Simulation summary

[DFT (r2SCAN)] Ru2Ge3 (Pbcn), (100) surface, ending in half a plane of Ge over Ge and Ru, from the bulk band edges: electron affinity = 4.06 eV